DFT results

Task: estimate the r²SCAN result for BaBiAlO4 (P2_1/m, #11).
Answer: b-axis hole effective mass 6.8 m_0, effective mass of holes at 14° to the a-axis 8.0 m_0 and m* of holes at 14° from the normal to (001) 27 m_0

Q: What does HSE give for CeS2Cl2 (C2/m, #12)?
A: The calculated E_gap is 1.6 eV.